When the (010) face of Sc5Se6 in C2/m is calculated with r²SCAN, the electron work function is 3.30 eV.